Calculated properties

## SnGeSSe, 2D sheet, biaxial in-plane strain ε = +4%
HSEsol results
remark: doubtful: the k-points may have missed a band edge, or a crossing of bands
theoretical E_gap: 1.9 eV